Calculated properties

[DFT-r2SCAN] CsLiTiF6 [P312], (11-20) face, film 5.3 angstroms in thickness: γ_surf = 0.2 J m-2
[DFT-r2SCAN] CaGa4 [C2/m], (010) face, film 6.1 angstroms in thickness: γ_surf = 0.9 J m-2
[SOGGA] Fe5Sn [P-3m1], (10-10) surface, 14.2 Å film (remark: doubtful: it includes the strain energy of another functional's geometry): γ_surf = 2.4 J m-2
[PET-OMAD-S (machine-learned potential)] Sc5SiSe4 [I4/m], (100) face, film 12.8 angstroms in thickness: γ_surf = 1.0 J m-2
[DFT-HSE06] Co8Sn [I4/mmm], (101) face, film 9.7 angstroms in thickness (remark: doubtful: it includes the strain energy of another functional's geometry): γ_surf = 1.5 J m-2
[DFT (LDA)] MgZn2SSe2 [I-4m2], (100) face, film 9.9 angstroms in thickness (remark: doubtful: it includes the strain energy of another functional's geometry): γ_surf = 0.5 J m-2
[DFT-PBEsol] YPd2Si [P63/mmc], (10-10) face, film 11.0 angstroms in thickness: γ_surf = 1.8 J m-2
[DFT-r2SCAN] AuAg2Sn [I-4m2], (100) face, film 4.3 angstroms in thickness: γ_surf = 0.7 J m-2